{"formula": "BN", "sg": "F-43m", "case": "Mg on B's site, charge 0, spin 1/2, about C3v symmetry, nucleus: B with 4 N at 1.50 to 1.59 Å, 3.23 Å from the atom with the most spin, mean of 6 alike", "xc": "r2SCAN on HSE06 geometries", "remark": "the sign means little, as η is near 1", "quadrupole coupling eQVzz/h of ¹¹B [MHz]": -0.59}